DFT results

Formula  Space group  Case  Functional  Remark  Computed bandgap energy [eV]
anti-rutile Ti2N  -  -1.5% axial strain in the [001] direction  r2SCAN  -  0.00
Hf2PdNi3Al2  P3m1  -  r2SCAN  -  0.00
SnFe4Co8Si3  Pm-3m, #221  -  r²SCAN-L  -  0.00
Ir6FeRu  P4/mmm, #123  -  v2-sregTM  -  0.00
Ru2As3P  Pm, #6  -  MVS  -  0.59
SrBaO2  P-6m2, #187  -  HSE06@PBE  -  4.29
AuPtK5O2  P4/mmm, #123  -  revTPSS  doubtful: the gap is so narrow that the bands may be crossed or inverted  0.02
W2TiTe6  P-6m2  -  PBEsol  -  0.00
Al4Pt2Ta2Nb  C222, #21  pressurized to 4 GPa  rVV10  -  0.00
Bi2KRbP2O  I4mm, #107  -  HSE06  -  0.00
Ni12Fe3Mn  P4/mmm, #123  +0.5% axial strain in the [110] direction  HSE06  -  0.00
InGa3Al4As8  R3m  on the lattice of InGa3Al4P8  HSE06  -  1.46
In4NP2Sb  P3m1, #156  P3m1 atomic arrangement with 10% mixed pairs  r2SCAN  -  0.00
CdSiN2  I-42d, #122  (001) biaxial strain, ε = +2.4%  DD-r²SCANH  -  3.32
InAg3P2O8  C2/m, #12  (001) biaxial strain, ε = +3%  HSE06  -  2.88
HfPbLa2O6  R3, #146  -  HSE06  -  4.20
TiCu7  P-6m2  -  OFR2  -  0.00
ilmenite-type ZnGeO3  -  -2.25% biaxial (11-20) strain at constant perpendicular cell length  LDA  -  2.76
GaPtMo  Cmmm, #65  -1% axial strain in the [100] direction  LDA  -  0.00
SnSc2ZnO6  R3, #146  -  MS-B86bl  -  3.36
MoW5Nb  Fmm2, #42  (001) biaxial strain, ε = +1.5%  r2SCAN  -  0.00
Pd2AlSn  P21/c  -  r2SCAN  -  0.00
Sn3Mn3Se2Te4  P3m1  -  HSE06  -  0.00
CdGe2  R-3m, #166  in the MgGe2 lattice  PBEsol  -  0.00
Zn5Hg3S6Se2  P3m1, #156  -  r²SCANh  -  0.76
SnInAl2Cu2Sc2  Cmmm, #65  +2.25% biaxial (100) strain at constant perpendicular cell length  HSE06  -  0.00
MgZn2La4  R-3m, #166  in the La4Zn2Al lattice  HSE06  -  0.00
Ge5S2Se3  I4/mmm, #139  -  MVS  -  0.00
Co2VGe  Fm-3m, #225  -  LDA  -  0.00
Mo8TaZr3  R3m, #160  -  HISS  -  0.00
Rb2SiH6  Fm-3m, #225  -  HSE06  -  3.16
CoSn4  Ccce  on the lattice of AuSn4  PBEsol  -  0.00